WMoN2 (space group Imm2)
functional: MACE-MPA-0 (machine-learned potential)
volume per atom: 9.9 Å^3/atom